Calculated properties

Pd12Ag3Al (space group P4/mmm) by r²SCAN -> ΔE$_f$ -0.18 eV/atom